First-principles data

1. spinel In2CdS4: Boltzmann equation in r2SCAN+rVV10 wave-like tunneling fraction of the lattice thermal conductivity at 300 K from the Boltzmann transport equation with r2SCAN 6.81 %, highest-to-lowest directional ratio of lattice thermal conductivity κl at 300 K obtained by solving the BTE with r2SCAN force constants 1.00, lowest directional κL at 300 K (r2SCAN, phonon BTE) 6.18 W/(m·K), average relative linewidth ⟨Γ/ω⟩ at 300 K from the r2SCAN phonon Boltzmann equation 2.24 %, r2SCAN BTE lattice thermal conductivity at 300 K, averaged over x, y and z 6.18 W/(m·K), average κ_lat (r2SCAN+vdW, 300 K, grain size 20 nm) 1.51 W/(m·K)